DFT results

Formula; Space group; System; Method; Result
triclinic CoIrSb2O8; P-1, no. 2; +1.5% (010) biaxial strain, out-of-plane dimension fixed; r²SCAN; "density of states within about 0.4 eV of the Fermi energy 0.463 states/eV per atom; E(ε) − E(0) 2.959 meV atom⁻¹; average in-plane stress (tensile positive) 3.003 GPa"
monoclinic Al3B3N5Sb; Cm, no. 8; -; r2SCAN+rVV10; density of states within about 0.4 eV of the Fermi energy 0.139 states/eV per atom